Computed values

| formula | space group | system | method | V/N [Å^3/atom] |
|---|---|---|---|---|
| Ag7In | Fmmm | - | GGA-PBEsol | 17.2 |
| Ga$_{4}$NP$_{2}$As | Pmm2, no. 25 | - | r²SCAN | 18.3 |
| NbHf$_{2}$TiO$_{8}$ | Cm, no. 8 | +2.4% uniaxial strain along [001] | SevenNet-l3i5 (machine-learned potential) | 13.6 |
| Co4Ni | Immm | -2% biaxial strain in the (100) plane | EAM (force field) | 11.4 |